{"compound": "C5Ga3Ti3", "space_group": "P63/mmc, no. 194", "method": "r2SCAN", "elastic shear modulus [GPa]": 141, "Young's modulus of elasticity [GPa]": 342}